HSE06 run on In₀.₇₅Al₁.₂₅O₃ [R3̄c], randomly mixed alloy finished: calculated band gap with SOC = 4.63 eV